First-principles data

The $\mathrm{Va_{Cu}}^{0}$ defect in hexagonal ScCuSi (P$\bar{6}$2m, hexagonal) (copper-rich environment) was studied in r2SCAN meta-GGA, where its defect formation enthalpy ΔH$_{f}$ equals 1.77 eV.

The $\mathrm{Va_{Ba}}^{0}$ defect in rhombohedral BaCo$_{2}$(AsO$_{4}$)$_{2}$ (R$\bar{3}$, rhombohedral) (barium-rich environment) was studied in r²SCAN+U, where its defect formation enthalpy ΔH$_{f}$ equals 9.93 eV.

Within r2SCAN meta-GGA, a neutral Cu vacancy in Cu3GeO2(PO4)2 (P21/m) (site 2a at 0 0 0, Cu-rich) is found to have a defect formation enthalpy ΔH$_{f}$ of 3.98 eV.

The $\mathrm{Va_{Ba}}^{0}$ defect in triclinic BaSiB$_{2}$Se$_{6}$ (P1, triclinic) (barium-rich environment) was studied in r2SCAN meta-GGA, where its defect formation enthalpy ΔH$_{f}$ equals 7.10 eV.

A neutral O vacancy in Ag3In(PO4)2 (C2/m) (site 4i at 0.24 0 0.11, O-rich) was studied in r2SCAN meta-GGA (remark: Another defect let the crystal relax to a form that is 3 meV per atom lower, so the crystal is unstable at 0 K), where its defect formation enthalpy ΔH$_{f}$ equals 3.45 eV.

Within r2SCAN meta-GGA, a neutral W vacancy in WGe2 (Pnma) (W-rich) is found to have a defect formation enthalpy ΔH$_{f}$ of 1.97 eV.

The $\mathrm{Va_{Ge}}^{0}$ defect in tetragonal Sc$_{11}$Ge$_{10}$ (I4/mmm, tetragonal) (Wyckoff position 8h (0.38, 0.38, 0), in the Ge-rich limit) was studied in r2SCAN meta-GGA, where its defect formation enthalpy ΔH$_{f}$ equals 0.63 eV.

Within r2SCAN meta-GGA, the $\mathrm{Va_{Zn}}^{0}$ defect in orthorhombic BaZn$_{5}$ (Cmcm, orthorhombic) (Wyckoff position 8g (0.19, 0.77, 0.25), Zn-rich limit) is found to have a defect formation enthalpy ΔH$_{f}$ of 1.06 eV.

Measurements on Ag (Fm-3m) find a vacancy formation energy of 1.1 eV (monovacancy). The $\mathrm{Va_{Ag}}^{0}$ defect in fcc Ag (silver-rich environment) was studied in r2SCAN meta-GGA, where its defect formation enthalpy ΔH$_{f}$ equals 0.85 eV.

The $\mathrm{Va_{Al}}^{0}$ defect in monoclinic Ba$_{2}$AlSn$_{2}$ (C2/m, monoclinic) (aluminum-rich environment) was studied in r2SCAN meta-GGA (remark: ends as Sn on Al's site beside a vacancy of Sn), where its defect formation enthalpy ΔH$_{f}$ equals 0.48 eV.

A neutral Ba vacancy in BaAgSF (P4/nmm) (Ba-rich) was studied in r2SCAN meta-GGA, where its defect formation enthalpy ΔH$_{f}$ equals 7.31 eV.

Within r2SCAN meta-GGA, the $\mathrm{Va_{Te}}^{0}$ defect in cubic BeTe (F$\bar{4}$3m, cubic) (tellurium-rich environment) is found to have a defect formation enthalpy ΔH$_{f}$ of 4.82 eV.

The $\mathrm{Va_{Zn}}^{0}$ defect in tetragonal SrZn$_{2}$Ge$_{2}$ (I4/mmm, tetragonal) (zinc-rich environment) was studied in r2SCAN meta-GGA, where its defect formation enthalpy ΔH$_{f}$ equals 0.29 eV.

A neutral Sr vacancy in Sr3CoRuO6 (C2/c) (site 4e at 0 0.11 0.25, Sr-rich) was studied in r²SCAN+U, where its defect formation enthalpy ΔH$_{f}$ equals 5.73 eV.

The $\mathrm{Va_{Se}}^{0}$ defect in lacunar spinel GaMo$_{4}$Se$_{8}$ (lattice site 16e, (x, y, z) = (0.14, 0.14, 0.14), at the Se-rich chemical potential) was studied in r2SCAN meta-GGA, where its defect formation enthalpy ΔH$_{f}$ equals 3.20 eV.

Within r²SCAN+U, the $\mathrm{Va_{F}}^{0}$ defect in monoclinic YVF$_{7}$ (P2$_{1}$/c, monoclinic) (lattice site 4e, (x, y, z) = (0.04, 0.74, 0.95), at the F-rich chemical potential) is found to have a defect formation enthalpy ΔH$_{f}$ of 3.55 eV.

Within r2SCAN meta-GGA, a neutral Ga vacancy in CoGa3 (P42/mnm) (site 4c at 0 0.5 0, Ga-rich) is found to have a defect formation enthalpy ΔH$_{f}$ of 0.53 eV.

Within r2SCAN meta-GGA, a neutral S vacancy in Sc5Sb3S (P63/mcm) (S-rich) is found to have a defect formation enthalpy ΔH$_{f}$ of 3.44 eV.

The $\mathrm{Va_{Al}}^{0}$ defect in rhombohedral Al$_{4}$C$_{3}$ (Al-rich growth conditions, 6c site at fractional coordinates (0, 0, 0.29)) was studied in r2SCAN meta-GGA, where its defect formation enthalpy ΔH$_{f}$ equals 4.12 eV.

Within r²SCAN+U, a neutral O vacancy in wolframite-type MnMoO4 (P2/c) (site 4g at 0.29 0.4 0.05, O-rich) is found to have a defect formation enthalpy ΔH$_{f}$ of 4.09 eV.

The $\mathrm{Va_{O}}^{0}$ defect in B-type Sc$_{2}$O$_{3}$ (C2/m, monoclinic) (under O-rich conditions, 4i site with fractional coordinates 0.29, 0, 0.38) was studied in r2SCAN meta-GGA, where its defect formation enthalpy ΔH$_{f}$ equals 6.58 eV.

Within r²SCAN+rVV10, the $\mathrm{Va_{H}}^{0}$ defect in triclinic C$_{14}$H$_{28}$Co$_{3}$N$_{6}$O$_{20}$P$_{4}$ (P$\bar{1}$, triclinic) (under H-rich conditions, 2i site with fractional coordinates 0.25, 0.17, 0.82) is found to have a defect formation enthalpy ΔH$_{f}$ of 1.35 eV.

The $\mathrm{Va_{As}}^{0}$ defect in zinc-blende InAs (F$\bar{4}$3m, cubic) (arsenic-rich environment) was studied in r²SCAN+rVV10, where its defect formation enthalpy ΔH$_{f}$ equals 2.66 eV.

The $\mathrm{Va_{Pt}}^{0}$ defect in orthorhombic SrPtIn$_{2}$ (Cmcm, orthorhombic) (platinum-rich environment) was studied in r2SCAN meta-GGA, where its defect formation enthalpy ΔH$_{f}$ equals 2.20 eV.

Within r2SCAN meta-GGA, a neutral La vacancy in LaAuIn (P-62m) (La-rich) is found to have a defect formation enthalpy ΔH$_{f}$ of 3.07 eV.

Within r2SCAN meta-GGA, a neutral N vacancy in LiN3 (C2/m) (site 4i at 0.38 0 0.26, N-rich) is found to have a defect formation enthalpy ΔH$_{f}$ of 0.63 eV.

Within r2SCAN meta-GGA, the $\mathrm{Va_{C}}^{0}$ defect in orthorhombic V$_{2}$C (carbon-rich environment) is found to have a defect formation enthalpy ΔH$_{f}$ of 2.77 eV.

Within r²SCAN+rVV10, a neutral Sb vacancy in In3AlSb4 (P-43m) (Sb-rich) is found to have a defect formation enthalpy ΔH$_{f}$ of 2.92 eV.

The $\mathrm{Va_{Y}}^{0}$ defect in monoclinic K$_{3}$Dy$_{2}$YTe$_{6}$ (C2/m, monoclinic) (yttrium-rich environment) was studied in r²SCAN+rVV10, where its defect formation enthalpy ΔH$_{f}$ equals 7.45 eV.

The $\mathrm{Va_{In}}^{0}$ defect in wolframite-type InVO$_{4}$ (P2/c, monoclinic) (indium-rich environment) was studied in r2SCAN meta-GGA, where its defect formation enthalpy ΔH$_{f}$ equals 7.26 eV.

The $\mathrm{Va_{Sr}}^{0}$ defect in monoclinic Ba$_{6}$Sr$_{2}$Mg (C2/m, monoclinic) (strontium-rich environment) was studied in r2SCAN meta-GGA (remark: ends as Mg on Sr's site beside a vacancy of Mg), where its defect formation enthalpy ΔH$_{f}$ equals 0.71 eV.

Within r2SCAN meta-GGA, the $\mathrm{Va_{Ru}}^{0}$ defect in B2 RuAl (ruthenium-rich environment) is found to have a defect formation enthalpy ΔH$_{f}$ of 1.76 eV.